First-principles data

1. WAlSe2S2 [Cmmm]: DFT-PBEsol ΔE_f -0.48 eV atom⁻¹
2. In3Ga2Sb5 [R3m]: DFT (r2SCAN) DOS near E_F (about ±0.2 eV) 0.028 states/eV per atom
3. Mg4ZnO5 [I4/mmm], at 6 GPa: rigid-ion Morse (force field) cell volume per atom 9.1 Å³ per atom
4. KTlPb2Cl6 [R3], (10-10) biaxial strain, ε = +3%: DFT (r2SCAN) (remark: without LO-TO splitting) ω_max(Γ) 232 cm-1
5. Fe6ZnGe [P4/mmm], (001) biaxial strain, ε = -0.8%: PBEsol+DMFT max. long-lived d moment (PM state) 1.794 Bohr magnetons, largest instantaneous d-shell magnetic moment 2.324 Bohr magnetons
6. Sn3PtS6Se2 [P3m1]: TM m_e* 0.53 m_e
7. Cs6OTeS [P3m1]: DFT (r2SCAN) ΔE_f -1.19 eV atom⁻¹
8. YPt2Zn [P4/mmm]: hybrid DFT (HSE06) bulk modulus B_0 136 GPa
9. InGa3P2Sb2 [P-4m2]: PET-OMat-S (machine-learned potential) cell volume per atom 26.7 Å³ per atom
10. TaCoSi [F-43m]: hybrid DFT (HSE06) ΔE_f -0.54 eV atom⁻¹
11. ZrNbFe2 [P4/mmm]: DFT-PBEsol (remark: without LO-TO splitting) ω_max(Γ) 269 cm-1
12. Ge6SiC [P3m1], -0.75% biaxial strain in the (0001) plane: DFT (r2SCAN) (remark: without LO-TO splitting) ω_max(Γ) 646 cm-1